First-principles data

| Formula | Case | Theory | Remark | avg. Zr polar shift ∥ a [Å] | Average b-axis polar displacement of zirconium atoms [Å] | c component of the average Zr polar displacement [Å] | Ionic polarization calculated from formal charges [μC/cm²] |
|---|---|---|---|---|---|---|---|
| perovskite SrZrO3 with 1 C for Zr in 8 formula units | stress-free, space group P1, pseudocubic axes a ≤ b ≤ c | LDA | not checked against measurements; includes local shifts around the defects | 0.027 | 0.036 | 0.049 | 23.5 |